crystal; space group; case; measured; functional; remark; result
Ga4InAlP3As3; P1; -; -; DFT-PBEsol; -; energy of formation -0.34 eV/atom
spinel SnCd2O4; -; -; -; DFT-PBEsol; doubtful: the gap is so narrow that the bands may be crossed or inverted; calculated band gap 0.11 eV
Ti2GeSi3; C2; (1 0 0) slab, 8.4 Å thick layer; -; WC; -; density of states within about 0.2 eV of the Fermi level 0.485 states/eV per atom
wurtzite CdS; P63mc; -; band gap = 2.42 eV (wurtzite, at Γ); HSE06@PBE; -; calculated band gap 1.98 eV
ZnNaH3; Pm-3m; Na-site Cd, substituted fraction x = 1/8; -; DFT-PBE; -; density of states within about 0.4 eV of the Fermi level 0.106 states/eV per atom
Al2CS; R3m; -; -; DFT-PBEsol; -; density of states within about 0.4 eV of the Fermi level 0.142 states/eV per atom
SnTiO4; I-4m2; (1 0 0) slab, 5.8 Å thick layer; -; MACE-MPA-0 (machine-learned potential); -; surface energy 0.70 J/m2
SiGe; C2/c; (0 0 1) slab, 9.6 Å layer with hydrogen surface passivation; -; DFT-r2SCAN; -; surface energy relative to the bulk and H2 molecules 0.192 J/m²